First-principles data

freestanding Hf0.5Zr0.5O2 membrane with (101) faces and 3 cation layers, derived from the tetragonal P42/nmc polymorph, hkl for a 3.6 × 3.6 × 5.2 Å cell, Hf/Zr planes alternating, 4 × (O → 2 F) per face per 45 Å² by r2SCAN+rVV10 (remark: not checked against measurements; it may have no barrier to the lower form; only metastable) -> mean bond length of F bound to 1 cation (at the face with the lower vacuum level) 1.88 Å, mean Bader charge of F bound to 1 cation (at the face with the lower vacuum level) -0.64 e, mean bond length of fluorine with 3 cation neighbours on the face of lower vacuum level E_vac 2.19 Å, average net charge from Bader partitioning for fluorine bonded to 3 cations at the surface with the lower vacuum energy level -0.76 e, mean bond length of oxygen with 3 cation neighbours on the face of lower vacuum level E_vac 2.14 Å, average net charge from Bader partitioning for oxygen bonded to 3 cations at the surface with the lower vacuum energy level -1.32 e